First-principles data

Calculations on hexagonal CuTi6Se2 (P-62m) with HSE06 yield a near-Fermi-level density of states (DOS, window half-width ≈ 0.4 eV) of 0.408 states/eV per atom. Calculations on monoclinic Al4PtCo2Ru (C2/m) with PBEsol yield a near-Fermi-level density of states (DOS, window half-width ≈ 0.4 eV) of 0.355 states/eV per atom. Calculations on Mn7As2P2 (Amm2) with r2SCAN yield a volume per atom of 13.6 Å^3/atom. With r2SCAN, we obtain for the point defect Cr_Nb in tetragonal Ir2FeNb (P4/mmm) (1 of 8 replaced) (remark: doubtful) a near-Fermi-level density of states (DOS, window half-width ≈ 0.4 eV) of 0.703 states/eV per atom, a near-EF spin polarization of -13.74 %, a total spin moment per cell of 15.43 μB and a maximum local spin moment of 2.625 μB.